DFT results

Q: What does r²SCAN give for TlTi5Se8 (C2/m) (at 2 GPa)?
A: The density of states within about 0.4 eV of the Fermi level is 0.657 states/eV per atom.